Relaxed structures from a DFT study of an O vacancy near the interface of SiO2 on the polar faces of 4H-SiC (model 3)

They can include metastable forms and reference structures, such as a clean host or a free molecule. Learned potentials proposed many of the starting structures, and made any amorphous part.

A reaction's end (C91H10O61Si119), relaxed in HSE06:
281
Lattice="11.0972 0 0 -0.4268 11.089 0 -0.2774 0.1456 26.3739" pbc="T T T"
C 4.12 4.512 0.625
C 3.267 7.499 0.592
C 8.031 0.8 0.674
C 5.023 1.534 0.7
C 1.952 2.191 0.746
C 10.124 3.021 0.731
C 7.126 3.773 0.682
C 1.149 5.229 0.748
C 5.508 9.656 0.684
C 0.034 0.062 0.752
C 9.289 5.976 0.791
C 6.307 6.718 0.766
C 0.327 8.18 0.793
C 8.508 8.988 0.811
C 2.407 10.42 0.835
Si 3.708 2.76 1.238
Si 9.768 1.273 1.279
Si 6.731 2.035 1.309
Si 0.721 3.505 1.337
Si 8.841 4.25 1.321
Si 5.844 4.991 1.315
Si 2.858 5.753 1.272
Si 8.023 7.213 1.347
Si 5.006 7.95 1.303
Si 4.182 10.892 1.282
Si -0.112 6.463 1.367
Si 2.021 8.668 1.376
Si 10.223 9.453 1.407
Si 7.174 10.192 1.367
Si 1.621 0.553 1.623
C 9.72 1.279 3.198
C 6.717 2.024 3.196
C 3.712 2.764 3.163
C 0.737 3.5 3.227
C 8.845 4.239 3.212
C 5.85 4.983 3.198
C 2.874 5.735 3.178
C -0.108 6.461 3.248
C 8.007 7.219 3.229
C 4.999 7.944 3.196
C 7.158 10.166 3.236
C 4.159 10.891 3.194
C 2.029 8.669 3.259
C 10.167 9.429 3.281
C 1.605 0.546 3.411
Si 6.291 0.299 3.841
Si 8.428 2.51 3.832
Si 5.426 3.256 3.816
Si 2.448 4.003 3.823
Si 7.567 5.476 3.833
Si 4.573 6.218 3.828
Si 6.713 8.435 3.841
Si 3.335 1.05 3.881
Si 0.3 1.795 3.902
Si 10.554 4.736 3.854
Si 1.599 6.946 3.866
Si 9.716 7.698 3.873
Si 3.732 9.171 3.855
Si 0.757 9.888 3.939
Si 8.869 10.655 3.868
C 6.286 0.291 5.731
C 8.421 2.508 5.728
C 5.428 3.25 5.713
C 2.448 3.995 5.724
C 10.558 4.734 5.745
C 7.564 5.47 5.725
C 4.573 6.213 5.721
C 6.709 8.426 5.731
C 3.727 9.171 5.746
C 3.316 1.041 5.764
C 0.305 1.784 5.778
C 1.598 6.947 5.754
C 9.706 7.691 5.759
C 0.747 9.898 5.808
C 8.854 10.645 5.756
Si 6.709 2.016 6.343
Si 8.849 4.237 6.348
Si 5.852 4.978 6.338
Si 1.596 0.55 6.394
Si 9.697 1.281 6.374
Si 3.727 2.768 6.361
Si 0.743 3.508 6.376
Si 2.873 5.715 6.363
Si -0.11 6.459 6.375
Si 7.993 7.194 6.352
Si 5.002 7.933 6.357
Si 2.027 8.666 6.395
Si 10.128 9.412 6.399
Si 7.14 10.147 6.359
Si 4.158 10.89 6.372
C 9.697 1.273 8.247
C 6.704 2.007 8.226
C 3.715 2.76 8.241
C 8.854 4.236 8.228
C 5.844 4.973 8.222
C 2.865 5.711 8.249
C 7.994 7.189 8.23
C 4.995 7.926 8.24
C 7.135 10.136 8.244
C 1.586 0.547 8.285
C 0.743 3.502 8.264
C -0.108 6.463 8.259
C 2.019 8.667 8.278
C 10.123 9.412 8.285
C 4.145 10.884 8.251
Si 7.137 3.741 8.823
Si 6.288 6.7 8.848
Si 10.968 0.051 8.914
Si 7.994 0.774 8.859
Si 4.985 1.526 8.865
Si 2.021 2.272 8.912
Si 10.129 2.991 8.867
Si 4.134 4.474 8.873
Si 1.161 5.226 8.896
Si 9.28 5.968 8.862
Si 3.292 7.428 8.891
Si 0.31 8.184 8.916
Si 8.414 8.903 8.89
Si 5.423 9.65 8.871
Si 2.439 10.395 8.898
C 7.991 0.76 10.738
C 4.971 1.52 10.75
C 10.127 2.978 10.747
C 7.139 3.739 10.684
C 9.294 5.968 10.744
C 6.289 6.697 10.722
C 2.019 2.273 10.821
C 4.121 4.467 10.763
C 1.153 5.224 10.793
C 3.282 7.418 10.784
C 0.31 8.194 10.824
C 8.409 8.884 10.786
C 5.413 9.642 10.756
C 2.431 10.397 10.787
C 10.527 11.143 10.819
Si 6.7 2.007 11.275
Si 8.856 4.233 11.292
Si 5.848 4.968 11.284
Si 1.576 0.541 11.422
Si 9.659 1.285 11.443
Si 0.712 3.5 11.408
Si 2.854 5.695 11.43
Si -0.108 6.466 11.432
Si 7.993 7.141 11.404
Si 4.997 7.904 11.363
Si 2.034 8.677 11.432
Si 10.096 9.414 11.441
Si 7.126 10.124 11.366
Si 4.14 10.881 11.387
Si 3.734 2.758 11.466
C 6.693 1.982 13.085
C 8.88 4.242 13.111
C 5.826 4.968 13.097
C 5 7.869 13.236
C 7.106 10.098 13.239
C 1.565 0.55 13.304
C 0.683 3.508 13.296
C -0.083 6.481 13.349
C 7.992 7.085 13.327
C 2.069 8.694 13.334
C 10.069 9.425 13.341
C 4.153 10.876 13.281
C 9.616 1.303 13.413
C 2.85 5.684 13.362
C 3.755 2.757 13.461
Si 6.295 0.318 13.763
Si 7.505 5.25 13.85
Si 4.606 6.127 13.831
Si 6.712 8.334 13.81
Si 3.294 0.984 13.941
Si 0.266 1.782 13.905
Si 8.256 2.649 13.855
Si 5.619 3.286 13.874
Si 10.48 4.763 13.868
Si 9.678 7.675 13.949
Si 3.822 9.145 13.94
Si 0.715 9.897 13.907
Si 2.375 3.961 13.982
Si 1.641 6.994 13.972
Si 8.748 10.637 13.966
C 7.132 3.727 15.083
O 6.443 0.528 15.379
O 4.794 5.897 15.445
H 9.682 7.706 15.431
O 6.678 8.209 15.432
H 0.676 9.832 15.373
O 0.377 1.852 15.54
O 10.123 4.886 15.491
O 3.276 0.749 15.557
O 2.047 3.898 15.617
O 1.835 7.24 15.596
O 4.201 9.105 15.573
O 8.444 10.619 15.607
H 7.135 3.727 16.168
Si 7.099 11.043 16.434
Si 1.147 2.878 16.54
Si 5.525 8.694 16.459
H 0.915 10.803 16.926
Si 2.536 0.547 16.978
Si 4.663 5.999 17.044
Si 10.477 5.004 17.064
Si 1.872 6.831 17.158
O 6.284 9.89 17.248
O 0.523 6.053 17.392
O 7.906 1.119 17.465
O 2.112 2.032 17.505
O 0.016 3.574 17.462
O 3.126 5.882 17.478
O 5.199 7.476 17.469
O 5.433 4.793 17.771
O 9.336 5.588 18.06
O 3.106 10.977 18.053
O 1.886 7.961 18.319
Si 7.619 1.631 18.947
O 7.058 3.147 18.937
Si 5.768 4.09 19.185
O -0.477 7.735 19.427
Si 9.712 6.374 19.461
Si 2.733 10.651 19.589
O 6.555 0.69 19.739
O 9.031 1.569 19.742
O 4.548 3.189 19.748
Si 1.03 8.314 19.664
O 1.277 9.925 19.772
O 3.903 9.635 20.045
O 8.286 6.808 20.062
O 6.121 5.261 20.235
O 3.113 0.973 20.379
O 10.498 5.278 20.375
O 5.959 7.905 20.532
Si 6.859 6.588 20.77
Si 3.955 2.24 20.929
O 1.525 7.729 21.106
Si 4.883 8.954 21.124
Si 9.142 1.686 21.343
Si 6.368 0.629 21.359
O 9.526 3.19 21.716
O 5.165 1.604 21.796
Si 10.414 4.524 21.799
O 5.685 10.188 21.819
O 3.049 3.124 21.906
O 10.188 0.655 22.002
O 7.712 1.263 21.988
O 2.821 5.751 22.112
O 3.943 8.125 22.13
O 7.134 6.347 22.348
Si 2.549 7.334 22.298
O 0.745 4.175 22.431
Si 2.328 4.325 22.682
O 9.653 5.509 22.805
O 8.754 9.654 23.267
Si 8.266 5.984 23.429
Si 9.514 11.074 23.448
O 2.05 7.646 23.847
O -0.122 11.034 24.129
O 2.672 4.282 24.275
O 8.675 7.285 24.274
Si 8.072 8.747 24.421
O 9.038 0.847 24.466
O 7.749 4.931 24.51
O 6.466 8.635 24.534
O 5.262 4.142 24.627
O 7.142 2.445 24.672
O 3.973 9.142 24.708
O 5.975 11.116 24.681
O 4.101 6.44 24.786
Si 3.922 4.863 25.145
Si 3.181 7.761 25.058
Si 7.603 1.01 25.196
Si 6.746 3.889 25.205
Si 5.402 9.69 25.207
Si 0.822 0.403 25.575
O 1.364 1.973 25.722
O 8.556 9.417 25.801
O 1.741 10.56 25.803
H 4.752 1.662 25.976
H 9.881 3.187 26.008
H 0.822 5.366 26.024
H 6.047 6.862 26.046
H 9.042 6.139 26.076
H 0.049 8.338 26.071
